| formula | symmetry | system | theory | remark | result | lab value |
|---|---|---|---|---|---|---|
| RbHIBr | R3m, No. 160 | - | r2SCANh | - | enthalpy of formation -1.0 eV atom⁻¹ | - |
| NiGeSe | F-43m | - | PBEsol | - | mean atomic volume 17 Å³ per atom | - |
| Lu(NO2)Cl2 | P-1 | - | HSE06 | - | calculated smallest direct gap 4.36 eV | - |
| YNiAl3 | Pnma, No. 62 | - | r²SCAN | - | mean atomic volume 17 Å³ per atom | - |
| RhPoBr | C2/m, No. 12 | - | r2SCAN+rVV10 | - | enthalpy of formation -0.4 eV atom⁻¹ | - |
| Li3AuTe2 | Ibam, No. 72 | - | r2SCAN+rVV10 | - | enthalpy of formation -0.8 eV atom⁻¹ | - |
| K2Li2(SeO3)(SeO4) | P1, No. 1 | - | r²SCAN | - | magnetization M 0.0 μB/atom | - |
| ArAs2 | P6_3/mmc, No. 194 | - | r2SCAN+D4 | - | calculated energy gap 1.9 eV | - |
| h-ScRuSi | - | - | r2SCAN+rVV10 | - | mean atomic volume 15 Å³ per atom | - |
| HfTaMo | Imma, No. 74 | - | PBEsol | - | enthalpy of formation -0.1 eV atom⁻¹ | - |
| silicon disulfide (SiS2) | Pna2_1, No. 33 | - | r²SCAN | - | magnetization M 0.0 μB/atom | - |
| SmPaN2 | R-3m | - | r²SCAN | - | enthalpy of formation -1.8 eV atom⁻¹ | - |
| stannous oxide (SnO) | P2_1/c, No. 14 | - | HSE06 | - | enthalpy of formation -1.2 eV atom⁻¹ | SnO (P4/nmm): formation enthalpy = -285.8 kJ/mol (298 K) |
| BaAgO2 | P4_2/mmc, No. 131 | - | r2SCAN, from the optical spectrum | - | intraband plasma energy ħω_p 3.11 eV | - |
| Ca4SbAsO | I4mm, No. 107 | - | r²SCAN | - | enthalpy of formation -1.9 eV atom⁻¹ | - |
| rhombohedral rubidium germanium iodide | - | - | r2SCAN+rVV10 | - | low-frequency dielectric constant 26 | - |
| Ca2MgPN | Ima2 | - | r²SCAN | - | energy relative to the most stable decomposition products 37 meV atom⁻¹ | - |
| SrRu2O6 | P-31m, No. 162 | - | r²SCAN | - | magnetization M 0.0 μB/atom | - |
| chalcopyrite copper aluminum sulfide | - | temperature: 300, mass of: Al, mass: 69.7 | Boltzmann equation in r2SCAN, with Al's mass set to 69.7 | - | directionally averaged κL at 300 K from the r2SCAN phonon BTE with one element's mass altered 9.77 W/(m K); maximum directional κL at 300 K from the r2SCAN phonon Boltzmann transport equation with one element's mass modified 10.24 W/(m K); lattice thermal conductivity along the least conductive direction at 300 K (BTE, r2SCAN, one element's atomic mass modified) 9.53 W/(m K); r2SCAN-BTE phonon thermal conductivity anisotropy factor (highest/lowest direction) at 300 K after changing the atomic mass of one element 1.07; r2SCAN BTE isotope-pure κph at T = 300 K, averaged over directions, with one element assigned a different mass 9.81 W/(m K); mean relative phonon linewidth at 300 K (BTE, r2SCAN, one element's mass changed) 3.2 % | - |
| orthorhombic germanium monoselenide | - | - | vdW-DF-cx | - | magnetization M 0.0 μB/atom | - |
| Hf2TiSb | I-4 | wavelength: 633, thickness: 10 | r2SCAN, for the best-conducting or the mean polarisation | above a zero of ε1 at 0.42 eV that is too damped to count | lowest plasmon energy (best-conducting or mean polarization) 17.94 eV | - |
| LiIrB | Fddd, No. 70 | - | r²SCAN | - | a* minus b* in the CIE L*a*b* colour space 1 | - |
| Hf2ZnN | P6_3/mmc, No. 194 | - | r2SCAN+rVV10 | - | Zn EFG Vzz -11.58 10²¹ V/m²; EFG asymmetry parameter η at Zn 0.00; highest nuclear quadrupole resonance frequency for ⁶⁷Zn 10.25 MHz; ⁶⁷Zn quadrupolar coupling constant (CQ) 34.17 MHz | - |
| Li4(CN2)F2 | C2/m, No. 12 | - | an optimally tuned hybrid | - | calculated energy gap 7.7 eV | - |